Calculated properties

[r²SCAN+U] CsCr2TiO8 (space group C2/m): E_form = -2.20 eV/atom